Ta<sub>2</sub>VCN<sub>2</sub> (Amm2) by MACE-MPA-0 (machine-learned potential) → energy of formation -0.70 eV per atom
Li<sub>4</sub>MoCrO<sub>8</sub> (Amm2), neutral Li vacancy (site 2 of 3), cell size N<sub>atoms</sub> = 28 by PBE+U → computed widest gap near the Fermi level 2.792 eV, computed gap between filled and empty levels 0.000 eV
MgPb (C2/m), (1 0 0) surface, 5.5 Å thick film by vdW-DF2 (remark: doubtful) → density of states within about 0.2 eV of the Fermi level 0.489 states/eV per atom
Ca<sub>6</sub>Cu<sub>3</sub>Al<sub>20</sub>Sn (Cmm2) by PBEsol → lattice constant a 5.909 Å, lattice constant b 17.71 Å, lattice constant c 11.35 Å